DFT results

Crystal, Symmetry, Case, Theory, Remark, Result
TiO, F-43m, -, HSE06 hybrid DFT, -, electronic DOS in a window of about ±0.2 eV centered on the Fermi energy 0.667 states/eV per atom; spin polarization around the Fermi energy 42.39 %; maximum spin magnetic moment on a single atom 0.145 μ_B
Ni7Si, "Fm-3m, No. 225", -, AM05, -, electronic DOS in a window of about ±0.2 eV centered on the Fermi energy 1.281 states/eV per atom; spin polarization around the Fermi energy -63.39 %; maximum spin magnetic moment on a single atom 0.602 μ_B
V3Mn4Si, R-3m, +2% uniaxial strain along [1-100], MVS, doubtful, electronic DOS in a window of about ±0.2 eV centered on the Fermi energy 0.564 states/eV per atom; spin polarization around the Fermi energy 26.27 %; maximum spin magnetic moment on a single atom 2.345 μ_B
ScMn2P2, I4/mmm, -, optPBE-vdW, -, electronic DOS in a window of about ±0.2 eV centered on the Fermi energy 0.773 states/eV per atom; spin polarization around the Fermi energy -31.95 %; maximum spin magnetic moment on a single atom 0.785 μ_B
Mg2AgO6Br, R3, on the lattice of Mg2AgO6I, r2SCAN meta-GGA, doubtful: the cell's symmetry or starting geometry may have kept it from a lower structure, electronic DOS in a window of about ±0.2 eV centered on the Fermi energy 0.903 states/eV per atom
Au2Ag2Sn3, "Amm2, No. 38", -, GGA-PBEsol, -, electronic DOS in a window of about ±0.2 eV centered on the Fermi energy 0.363 states/eV per atom
MnAgIn2Te4, I-42m, +1.5% biaxial strain in the (001) plane, GGA-PBEsol, -, electronic DOS in a window of about ±0.2 eV centered on the Fermi energy 0.355 states/eV per atom; spin polarization around the Fermi energy -72.99 %; maximum spin magnetic moment on a single atom 3.950 μ_B; elastic strain energy 1.310 meV per atom; average of the two in-plane principal stresses (tension taken as positive) 0.419 GPa
YTaPb, "P4/nmm, No. 129", -, r2SCAN meta-GGA, -, electronic DOS in a window of about ±0.2 eV centered on the Fermi energy 0.856 states/eV per atom
Ti3VWN5, R3m, -, GGA-PBEsol, -, electronic DOS in a window of about ±0.2 eV centered on the Fermi energy 0.493 states/eV per atom
A15 V3Sn, "Pm-3n, No. 223", "(111) plane strained biaxially by -1.5%, remaining dimensions unchanged", GGA-PBEsol, "doubtful: the average over energy may be far from the value at the Fermi level itself, and can even change the other way", electronic DOS in a window of about ±0.2 eV centered on the Fermi energy 1.569 states/eV per atom
Ag2Te2Se, "C2/m, No. 12", (001) in-plane biaxial strain of -4.5%, LDA (VWN), -, electronic DOS in a window of about ±0.2 eV centered on the Fermi energy 0.482 states/eV per atom
Mg5RhCu, "P4/mmm, No. 123", constrained to the Mg5RhAg lattice, r²SCAN+SOC, -, electronic DOS in a window of about ±0.2 eV centered on the Fermi energy 0.405 states/eV per atom
InBP2, P3m1, +1.5% biaxial strain in the (0001) plane, SCAN+rVV10, -, electronic DOS in a window of about ±0.2 eV centered on the Fermi energy 0.068 states/eV per atom
LiGe2, "R-3m, No. 166", [0001] axis strained uniaxially by +3%, GGA-PBEsol, -, electronic DOS in a window of about ±0.2 eV centered on the Fermi energy 0.349 states/eV per atom; Fermi velocity averaged over the Fermi surface 7.461 10⁵ m/s; elastic strain energy 2.290 meV per atom; applied uniaxial stress (σ > 0 for tension) 1.302 GPa
AgCu6Ge, P-6m2, -, GGA-PBEsol, -, electronic DOS in a window of about ±0.2 eV centered on the Fermi energy 0.303 states/eV per atom
La2Pd4Pt2Ga, "C2/m, No. 12", -, r2SCAN meta-GGA, -, electronic DOS in a window of about ±0.2 eV centered on the Fermi energy 0.371 states/eV per atom
MgFeSn2O6, R3, -, optB86b-vdW, -, electronic DOS in a window of about ±0.2 eV centered on the Fermi energy 0.510 states/eV per atom; spin polarization around the Fermi energy -97.40 %; maximum spin magnetic moment on a single atom 3.590 μ_B
Sr2Ti2Sb2OF2, I4/mmm, -, r²SCAN+rVV10, -, electronic DOS in a window of about ±0.2 eV centered on the Fermi energy 0.387 states/eV per atom
La3Ru2Ge3, "C2/m, No. 12", (010) in-plane biaxial strain of -1%, r²SCAN+D3(BJ), -, electronic DOS in a window of about ±0.2 eV centered on the Fermi energy 0.494 states/eV per atom; elastic strain energy 2.097 meV per atom; average of the two in-plane principal stresses (tension taken as positive) -1.472 GPa
Pt2Sn3, "P2_1/m, No. 11", -, r2SCAN meta-GGA, -, electronic DOS in a window of about ±0.2 eV centered on the Fermi energy 0.332 states/eV per atom
PtPdNi5, Imm2, on the lattice of CoPdNi5, GGA-PBEsol, -, electronic DOS in a window of about ±0.2 eV centered on the Fermi energy 1.542 states/eV per atom; spin polarization around the Fermi energy -67.88 %; maximum spin magnetic moment on a single atom 0.664 μ_B
BaSc2FeO6, "R-3, No. 148", -, r2SCAN meta-GGA, doubtful, electronic DOS in a window of about ±0.2 eV centered on the Fermi energy 0.455 states/eV per atom; spin polarization around the Fermi energy 100 %
HfMnC, "P-62m, No. 189", (0001) in-plane biaxial strain of -1.6%, DFT-LDA, -, electronic DOS in a window of about ±0.2 eV centered on the Fermi energy 0.621 states/eV per atom
FeSi (iron monosilicide), "P2_1/c, No. 14", [100] axis strained uniaxially by -0.8%, vdW-DF2, -, electronic DOS in a window of about ±0.2 eV centered on the Fermi energy 0.887 states/eV per atom; spin polarization around the Fermi energy -35.04 %; maximum spin magnetic moment on a single atom 0.902 μ_B; elastic strain energy 0.626 meV per atom; applied uniaxial stress (σ > 0 for tension) -2.220 GPa
Ni3Sn, Pm-3m, on the lattice of Ni3Fe, r2SCAN meta-GGA, -, electronic DOS in a window of about ±0.2 eV centered on the Fermi energy 0.542 states/eV per atom; Fermi velocity averaged over the Fermi surface 1.872 10⁵ m/s; Hill shear modulus 143.9 GPa; polycrystalline Young's modulus (Hill) 381.1 GPa; elastic modulus C11 486.6 GPa; elastic modulus C12 299.0 GPa
Si5C3, "P-4m2, No. 115", under an applied pressure of 1.5 GPa, vdW-DF-C09, doubtful, electronic DOS in a window of about ±0.2 eV centered on the Fermi energy 0.229 states/eV per atom
InGa2, "I4/mmm, No. 139", "+3% [100] uniaxial strain, lateral dimensions fixed", r2SCAN meta-GGA, "doubtful: the k-mesh, or the interpolation on it, may be too coarse", electronic DOS in a window of about ±0.2 eV centered on the Fermi energy 0.367 states/eV per atom; Fermi velocity averaged over the Fermi surface 12.07 10⁵ m/s; elastic strain energy 4.653 meV per atom; applied uniaxial stress (σ > 0 for tension) 1.899 GPa
Hf5MoRu4, "P4/mmm, No. 123", -, PBEsol+SOC, -, electronic DOS in a window of about ±0.2 eV centered on the Fermi energy 0.472 states/eV per atom
MnCo2Ga3, "P4/mmm, No. 123", under an applied pressure of 8 GPa, rSCAN, -, electronic DOS in a window of about ±0.2 eV centered on the Fermi energy 0.341 states/eV per atom; spin polarization around the Fermi energy -3.07 %; maximum spin magnetic moment on a single atom 2.646 μ_B
TaPCl, "Cm, No. 8", -, HSE06+D3(BJ), -, electronic DOS in a window of about ±0.2 eV centered on the Fermi energy 0.163 states/eV per atom
Hf5Tl2N3, "R-3m, No. 166", -, vdW-DF2, -, electronic DOS in a window of about ±0.2 eV centered on the Fermi energy 0.383 states/eV per atom
La2NiVO6, "R-3, No. 148", under an applied pressure of 3 GPa, r²SCAN+rVV10, "doubtful: the run may have ended in a false, metastable or unconverged electronic or spin state", electronic DOS in a window of about ±0.2 eV centered on the Fermi energy 0.465 states/eV per atom; spin polarization around the Fermi energy -100 %